{"formula": "Mg₃CdTe₄", "sg": "P4̄3m, no. 215", "case": "Ge at the Cd position, ordered alloy", "xc": "r2SCAN+rVV10", "unpaired-electron count n_unp at a net charge of +2": 0.0, "unpaired-electron count n_unp at a net charge of +1": 1, "unpaired-electron count n_unp at a net charge of 0": 0.0, "m_loc(Ge), q = +1, PAW-sphere projection [μ_B]": 0.12}
{"formula": "TDMAHf/Au(111) adsorption system (bare surface)", "case": "0.86 intact molecules per nm²", "xc": "r2SCAN+rVV10", "remark": "this method missed its lab check; the real surface's reconstruction is left out", "Ead (negative values indicate attraction to the surface) [eV]": -2.01}